Simulation summary

r2SCAN+rVV10 run on Al3Sc(111)/LaScO3(001) stack (remark: this method failed a lab check: a work of adhesion's change between two substrates) finished: work of separation = 1.38 J/m², work of adhesion (at most twice the metal's surface energy) = 1.38 J/m², contact angle = 95 degrees
r2SCAN+rVV10 run on CuAu(101)/RuO2(100) stack finished: work of separation = 1.55 J/m², work of adhesion (at most twice the metal's surface energy) = 1.55 J/m², contact angle = 84 degrees, spacing = 1.59 Å
r2SCAN+rVV10 run on α-CdP2(010) with a β-TeO3(01-12) overlayer finished: work of separation = 2.27 J/m², shortest distance across = 1.59 Å, interface dipole = 3.70 eV
r2SCAN+rVV10 run on cubic PbS(100) with a cubic Ir(100) overlayer (remark: this method failed a lab check: work of separation) finished: work of separation = 2.30 J/m²
r2SCAN+rVV10 run on hexagonal BeO(10-10) with an orthorhombic Na2PtO2(011) overlayer finished: work of separation = 0.76 J/m², shortest distance across = 1.65 Å, interface dipole = -1.83 eV
r2SCAN+rVV10 run on Y(0001) on LiTaO3(10−10) (lithium niobate structure) (remark: this method failed its lab check) finished: work of separation = 2.02 J/m², work of adhesion (at most twice the metal's surface energy) = 2.02 J/m²
r2SCAN+rVV10 run on Ca(001)/ScB2(10−11) stack finished: work of separation = 1.73 J/m², work of adhesion (at most twice the metal's surface energy) = 1.10 J/m², contact angle = 0 degrees, spacing = 2.20 Å
r2SCAN+rVV10 run on Na(110) on Y2Si2O7(110) (thortveitite structure) (remark: this method failed its lab check) finished: work of separation = 0.57 J/m², work of adhesion (at most twice the metal's surface energy) = 0.53 J/m², contact angle = 0 degrees
r2SCAN+rVV10 run on cubic SrTe(100) with a tetragonal SnO2(100) overlayer finished: work of separation = 1.04 J/m², shortest distance across = 2.36 Å, interface dipole = 1.99 eV
r2SCAN+rVV10 run on tetragonal Hf2Si(101) with a Mn5Si3-type Y5Si3(10-10) overlayer finished: work of separation = 3.14 J/m², shortest distance across = 2.43 Å, contact potential = -0.47 eV
r2SCAN+rVV10 run on cubic TiNiSn(110) with a hexagonal SrP(10-10) overlayer finished: work of separation = 1.95 J/m², shortest distance across = 2.42 Å, interface dipole = -2.00 eV
r2SCAN+rVV10 run on tetragonal SnO2(100) with a hexagonal PbI2(0001) overlayer finished: work of separation = 0.19 J/m², shortest distance across = 3.17 Å, interface dipole = -0.27 eV
r2SCAN+rVV10 run on Fd-3m Gd2Sn2O7(110) on P-4m2 InGaAs2(100) [zincblende (110)] finished: work of separation = 0.56 J/m², shortest distance across = 1.84 Å, interface dipole = -0.80 eV
r2SCAN+rVV10 run on orthorhombic BaSi2O5(100) with a rhombohedral RbLaSe2(0001) overlayer finished: work of separation = 0.89 J/m², shortest distance across = 2.82 Å, interface dipole = -1.07 eV
r2SCAN+rVV10 run on monoclinic HfS3(001) with a cubic ZrO2(110) overlayer finished: work of separation = 0.60 J/m², shortest distance across = 2.92 Å, interface dipole = 0.62 eV
r2SCAN+rVV10 run on K(110)/Ti-ended Ti2AlC(0001) stack finished: work of separation = 1.06 J/m², work of adhesion (at most twice the metal's surface energy) = 0.26 J/m², contact angle = 0 degrees, spacing = 3.35 Å